formula; space group; system; method; cell parameter a [Å]; b [Å]; c-axis lattice parameter [Å]; mean dopant-site bond length (CN = 3) [Å]; per-atom volume change ΔV/V_0 [%]
STe3W2; Pmn21; phosphorus substitutional on sulfur, substitution level 1/4; r²SCAN+rVV10; 3.457; 14.02; 5.949; 2.421; -0.150